Computed values

Q: What does r2SCAN+U give for SrZnV(PO4)2 [P-1]?
A: The ⟨q_Bader⟩(Sr) is 1.71 e, the ⟨q_Bader⟩(Zn) is 1.40 e, the ⟨q_Bader⟩(V) is 1.55 e, the ⟨q_Bader⟩(P) is 3.87 e and the ⟨q_Bader⟩(O) is -1.55 e.

Q: What does r²SCAN give for Hf₆AuSb₂ [P-62m]?
A: The unscreened free-carrier plasma energy ħω_p is 3.20 eV, the lowest principal unscreened plasma frequency is 1.55 eV, the lowest plasmon frequency is 17.28 eV, the quasi-static Q_LSPR (−ε1/ε2) at 633 nm is 0.04, the fraction of incident sunlight absorbed by an opaque specimen is 45 % and the VLT (10 nm film) is 23 %.

Task: estimate the r²SCAN result for K₂Cd₃F₈ [C2/m].
Answer: energy above the convex hull 41 meV per atom, atomization energy per atom 3.54 eV/atom and theoretical density 3.99 g/cm3

Task: estimate the r²SCAN result for FeIr₃ [P6₃/mmc].
Answer: main component Vzz of the EFG tensor at Fe -0.89 ×10²¹ V/m² and quadrupole asymmetry parameter for iron 0.91

Q: What does r²SCAN give for NbCuAuZn [P4mm]?
A: The CIE L* is 77, the CIELAB a* is 0.00, the color parameter b* is 4 and the C* (CIELAB color) is 4.

Task: estimate the r2SCAN+rVV10 result for La₂GeTe [R-3m].
Answer: CIE L* 64, CIELAB a* -2, color parameter b* -5 and C* (CIELAB color) 5

Q: What does r²SCAN give for BaLaGaO₄ [P2₁2₁2₁]?
A: The absolute value of the nuclear quadrupole coupling constant of lanthanum is 45.0 MHz, the position of the highest-frequency peak in the lanthanum NQR spectrum is 9.14 MHz, the main component Vzz of the EFG tensor at Ga is 5.54 ×10²¹ V/m², the quadrupole asymmetry parameter for gallium is 0.81, the absolute value of the nuclear quadrupole coupling constant of gallium is 22.9 MHz and the position of the highest-frequency peak in the gallium NQR spectrum is 12.6 MHz.

Q: What does r²SCAN give for HfCu₄ZnAl₂ [R-3m]?
A: The 3p-projected electron count per Al site in the occupied bands is 2.9 and the centroid of the occupied Al 3p PDOS (EF = 0) is -3.51 eV.